crystal; space group; case; method; mean distance to the nearest neighbour [Å]; shortest distance from Ni to its first shell of neighbours [Å]; longest distance from Ni to its first shell of neighbours [Å]
CoNiSi₄; C2/m; under biaxial strain of -2.4% in the (001) plane, other dimensions fixed; PBEsol; 2.257; 2.264; 2.314